Calculated properties

Within rev-vdW-DF2, an ordered monolayer of the sulfonic acid C6H6O3S (R-SO3H → RSO3* + ½ H2, R = phenyl) on Co(0001) (clean surface) (2-molecule cell, 3.81 molecules/nm²) (remark: not checked against measurements; uncertain by about 0.2 μB) is found to have a change in the ferromagnetic slab's spin magnetic moment on monolayer formation of -0.1 μB per molecule.
Within BEEF-vdW on rev-vdW-DF2 geometries, an ordered monolayer of the phosphonic acid C11H26NO3P (R-PO(OH)2 → RPO3H* + ½ H2, R = 11-aminoundecyl) on Ni(111) (clean surface) (1-molecule cell, 4.81 molecules/nm²) (remark: not checked against measurements; uncertain by about 0.2 μB) is found to have a change in the ferromagnetic slab's spin magnetic moment on monolayer formation of 0.2 μB per molecule.